First-principles data

SiTeBr2 [C2/m, no. 12]; rVV10 (remark: doubtful); average DOS within approximately ±0.2 eV of the Fermi level: 0.296 states/eV per atom
ZrTa2Si2Ge [Cmmm], at 15 GPa; DFT-PBE; average DOS within approximately ±0.2 eV of the Fermi level: 0.436 states/eV per atom
In2YBN4 [I4/mmm, no. 139]; MACE-MPA-0 (machine-learned potential); C11: 137.1 GPa; C12: 79.27 GPa; C13: 132.6 GPa; C33: 482.0 GPa; C44: -20.92 GPa
Ga3CdZn2Sc3O12 [Cm, no. 8], uniaxially strained by -2% along [010]; DFT-PBEsol; cell volume per atom: 11.5 Å³/atom